Calculated properties

Calculations on quadruple perovskite Fe₄Cu₃SmO₁₂ with DFT-r2SCAN (remark: 4f moments left out) yield a net magnetic moment μ of 0.70 Bohr magnetons per atom.
Calculations on GeSiS₄ in P2₁/c with r2SCAN+rVV10 yield a net magnetic moment μ of 0.00 Bohr magnetons per atom.
Calculations on Cu₅LaSi₃ in Cmcm with DFT-r2SCAN yield a net magnetic moment μ of 0.00 Bohr magnetons per atom.
With DFT-r2SCAN, we obtain for PdTeI in P42/mmc a net magnetic moment μ of 0.00 Bohr magnetons per atom.
With r2SCAN+U+rVV10, we obtain for MoSr₂O₄ in Cmce a net magnetic moment μ of 0.00 Bohr magnetons per atom.
With DFT-r2SCAN, we obtain for ZnKP in P6₃/mmc a net magnetic moment μ of 0.00 Bohr magnetons per atom.
Calculations on CuY₇I₁₂ in R3̄ with r2SCAN+rVV10 (remark: the magnetic order is undecided) yield a net magnetic moment μ of 0.02 Bohr magnetons per atom.
Calculations on Pb₂Ba₃S₇ in P2₁/c with r2SCAN+rVV10 yield a net magnetic moment μ of 0.00 Bohr magnetons per atom.
Calculations on Mg2ZnO3 in I4/mmm with DFT-r2SCAN yield a net magnetic moment μ of 0.00 Bohr magnetons per atom.
With r2SCAN+U, we obtain for Mo₂VO₆ in P4₂/mnm a net magnetic moment μ of 0.56 Bohr magnetons per atom.
Calculations on TiScP in P4/nmm with DFT-r2SCAN (remark: the magnetic order is undecided) yield a net magnetic moment μ of 0.15 Bohr magnetons per atom.
With DFT-r2SCAN, we obtain for Al₂Rh in Fm3̄m a net magnetic moment μ of 0.00 Bohr magnetons per atom.